DFT results

HSE06 gives AgCdInS3 (#8) a shortest distance between two atoms of 2.424 Å.
MACE-MPA-0 (machine-learned potential) predicts that Ga8AsP3Sb4 (#12) has a transverse speed of sound in a polycrystal of 2.009 km/s and an elastic Debye temperature of 243.7 K.